Calculated properties

Formula & Symmetry & System & Functional & Remark & Result \\
\hline
(110)-oriented Ti4RuPd surface & P4/mmm & d_slab = 4.3 Å & r2SCAN meta-GGA & - & near-Fermi-level density of states (DOS, window half-width ≈ 0.2 eV) 1.120 states/eV per atom \\
(110)-oriented LaScAl2 surface & P4/mmm & d_slab = 10.0 Å & r2SCAN meta-GGA & - & near-Fermi-level density of states (DOS, window half-width ≈ 0.2 eV) 0.617 states/eV per atom \\
(100)-oriented Nb2RhCo2 surface & P4/mbm & d_slab = 10.1 Å & DFT (PBEsol) & - & near-Fermi-level density of states (DOS, window half-width ≈ 0.2 eV) 0.995 states/eV per atom \\
HfTiPdCu & P4mm & (110) surface, 4.5 Å film & MGGAC & - & near-Fermi-level density of states (DOS, window half-width ≈ 0.2 eV) 0.761 states/eV per atom \\
HfTi4C2N3 & I4mm & - & HISS & - & near-Fermi-level density of states (DOS, window half-width ≈ 0.2 eV) 0.247 states/eV per atom \\
(110)-oriented ScHfIrCo surface & F-43m & d_slab = 9.0 Å & BEEF-vdW & - & near-Fermi-level density of states (DOS, window half-width ≈ 0.2 eV) 0.668 states/eV per atom; spin polarization near the Fermi level -9.78 %; maximum atom-resolved spin moment 0.485 μ_B \\
neodymium tritelluride (NdTe3) & Cmcm & - & LDA+U & doubtful: the run may have ended in a false, metastable or unconverged electronic or spin state & near-Fermi-level density of states (DOS, window half-width ≈ 0.2 eV) 1.371 states/eV per atom; spin polarization near the Fermi level 62.44 %; maximum atom-resolved spin moment 3.243 μ_B \\
(001)-oriented Sc8Hf2Zr surface & P-1 & d_slab = 13.7 Å & HSE06 hybrid DFT & - & near-Fermi-level density of states (DOS, window half-width ≈ 0.2 eV) 0.922 states/eV per atom \\